DFT results

compound & space group & case & functional & remark & result \\
\hline
intermetallic Pt2Ag2Zn & I4/mmm, tetragonal & - & HSE06 & without LO-TO splitting & highest zone-center phonon 211 cm⁻¹ \\
IrPtGe4 & P4/mmm & - & MS0 & - & volume 17.3 Å³ per atom \\
Li2HfBr6 (lithium hafnium bromide) & R-3, rhombohedral & - & r2SCAN & - & formation energy -1.81 eV per atom \\
Ga3VO7 & R3m & - & HSE06+BSE & - & binding energy of the lowest direct exciton 1.633 eV; energy of the lowest bright exciton 3.767 eV; refractive index at 589 nm with excitons 2.051 \\
tantalum phosphide & I41md, tetragonal & -1.6% [110] uniaxial strain & PET-MAD-S 1.6+D3(BJ) (machine-learned potential) & - & lowest optical phonon at the zone centre (negative if imaginary) 134.1 cm⁻¹ \\
MgHg6Se5Te2 & R3m & - & MACE-MPA-0 (machine-learned potential) & - & shear modulus (Hill average) 13.96 GPa; Young's modulus (Hill average) 37.36 GPa; elastic constant C11 62.88 GPa; elastic constant C12 29.95 GPa; elastic constant C13 23.82 GPa; elastic constant C33 64.31 GPa \\
VRe & Pm-3m & - & PBEsol & - & formation energy -0.36 eV per atom \\
Ti4Pt4In2BiSb & I-4, tetragonal & - & r2SCAN+D3(BJ)-ATM & - & volume 20.0 Å³ per atom \\
WSTe & R3m, rhombohedral & external pressure of 2 GPa & rev-vdW-DF2 & - & volume 20.6 Å³ per atom \\
ordered W0.5Mo0.5TiC2 & R3m, rhombohedral & - & r2SCAN & - & volume 10.2 Å³ per atom \\
ordered BaMg0.5Cd1.5Ge2 & C222, orthorhombic & biaxial ε∥ = -1%, (001) plane & HSE06 & - & calculated band gap 0.00 eV \\
wurtzite cadmium telluride & - & biaxial ε∥ = +1%, (11-20) plane & HSE06 & - & lowest optical phonon at the zone centre (negative if imaginary) 31.21 cm⁻¹ \\